DFT results

At the r²SCAN+rVV10 level, the etch step (*Si)GeHCl2 → *SiCl + GeHCl(g) (GeHCl leaving) on Si(111):H with one H per top Si (1.15 nm² cell) shows a length of the Si–Cl bond formed in the reaction, in the product geometry of 2.09 Å.
According to r²SCAN ΔSCF on r²SCAN+rVV10 geometries, an N atom (in C9H22N3, which has no bond to the surface; bonded to 3 C) of reacted N,N'-diisopropyl-N'',N''-dimethylguanidine (turned into C9H22N3 (with H from the slab, with no bond to the surface)) on hydroxylated α-cristobalite SiO2(101) (single silanols, 4.9 OH/nm²) (coverage 0.61 per nm²) (remark: not checked against measurements; other products may be lower) has a core-level N 1s binding-energy shift (relative to N bonded to 3 C in gaseous Hguan) of 1.35 eV, an initial-state part of the N 1s shift (relative to N bonded to 3 C in gaseous Hguan) of 2.07 eV and a final-state (screening) part of the N 1s shift (relative to N bonded to 3 C in gaseous Hguan) of -0.72 eV.
At the scalar-relativistic r²SCAN level, an isolated pair of neutral Ar and Se atoms (lowest electronic state found, positive if the Se end is positive) shows an electric dipole moment at an internuclear distance of 1.8 Å of -3.16 D, an electric dipole moment at an internuclear distance of 2 Å of -2.93 D, an electric dipole moment at an internuclear distance of 2.2 Å of -2.60 D, an electric dipole moment at an internuclear distance of 2.4 Å of -1.49 D, an electric dipole moment at an internuclear distance of 2.6 Å of -1.07 D and an electric dipole moment at an internuclear distance of 2.8 Å of -0.74 D.
According to PBEsol on r²SCAN+rVV10 geometries, a shorted capacitor of wurtzite Al0.67Sc0.33N (0001) between Al(111) electrodes (8 cation planes thick, ordered alloy with zigzag chains of the rarer cation, fcc Al strained to fit the film, abrupt single-domain model, with 1/3 N added for each outermost cation at its top interface, polarized toward the top interface) (remark: not checked against measurements; an electrode reconstructed) has an Ez in the film (+z along the out-of-plane polarization) of 0.0 MV/cm.
At the HSE06 on r²SCAN geometries level, bulk ZnO (P63mc) in which selenium occupies 6.25% of the oxygen positions (impurity density 2.6×10²¹ cm⁻³) (periodic array of neutral dopants, at the undoped r2SCAN lattice, no spin-orbit coupling) (remark: not checked against measurements) shows a ratio of doped to pristine conduction band velocity where EF would lie with one electron per dopant, corrected for the array's zone folding of 1.02, an unfolded conduction band (CB) weight at the Fermi level for an electron density equal to the dopant density of 89 %, a Se-derived fraction of the conduction band (CB) at the nominal Fermi level for one electron per impurity of 3.0 % and a replaced-atom character of the undoped conduction band at the energy corresponding to a filling of one electron per dopant of 3.6 %.
At the r²SCAN+rVV10 level, layered hexagonal GaN alloyed with Y (25% of the cation sublattice), flat layers imposed (stress-free, one quasi-random Ga36Y12N48 cell) shows an ECN(Ga) of 3.6, an average bond length of Ga of 1.976 Å, an ECN(Y) of 4.6, an average bond length of Y of 2.252 Å, an ECN(N) of 3.5 and an average bond length of N of 2.021 Å.
At the a collision-limit estimate on PBE0-D3(BJ) level, the gas-phase reaction ZrCp2Br2 → ZrCp2Br + Br (remark: not checked against measurements) shows an upper bound on log10(k∞/s⁻¹) at 200 °C of -22.0, an upper bound on log10(k∞/s⁻¹) at 300 °C of -15.1 and an upper bound on log10(k∞/s⁻¹) at 400 °C of -10.4.
According to r²SCAN+rVV10, the reaction [C5H6O2]H* + RuCpEt(CO)2 → [C5H6O2]Ru(C5H5)(CO)2* + C2H6 (RuCpEt(CO)2 = dicarbonyl(cyclopentadienyl)(ethyl)ruthenium) at a full inhibitor layer of acetylacetone (enol) (bound by Hacac → C5H7O2* + ½ H2; 2.5 per nm²) on bare Ru(0001) (1.57 nm² cell) has a transition-state H–C distance (reacting atoms) of 1.40 Å, a transition-state Ru–O distance (reacting atoms) of 3.44 Å, a transition-state O–H distance (reacting atoms) of 1.37 Å and a transition-state Ru–C distance (reacting atoms) of 2.43 Å.
According to ωB97X-D3(BJ), gaseous TaCl4(NHtBu)⁻ (doublet, anion of: (tert-butylamido)tetrachlorotantalum) has a ZPE correction of 3.904 eV.
According to optB88-vdW//rev-vdW-DF2, the reaction TiNBr2* → TiBr2* + N* on N/Ti-terminated TiN(100) (remark: this method puts whole depositions too far uphill) has a reaction energy with each species adsorbed separately of 2.82 eV.
At the PBEsol on rescaled r²SCAN geometries (VASP) level, Te_Si at a single Shockley stacking fault (1SSF) of type (3,1) on (0001) in SiC (P63mc, #186) (4H polytype, Zhdanov numbers counted towards the Si face, charge 0) (remark: not checked against measurements; a lower structure may be missing) shows an E_seg (site nearest the SF plane vs. bulk k site, negative = bound) of -0.189 eV.
At the r²SCAN-D4/SMD//B3LYP-D4 with no outer waters level, the aqueous equilibrium [Zn(HO2)2(H2O)3] + HO2⁻ ⇌ [Zn(HO2)3(H2O)2]⁻ + H2O (ligand, in any protonation state: peroxide) (remark: the same calculation in ωB97M-V/SMD missed its lab check; the method's mean absolute error on like measurements is 8.8 log units) shows a decadic logarithm of the complexation constant at 25 °C of 8.6.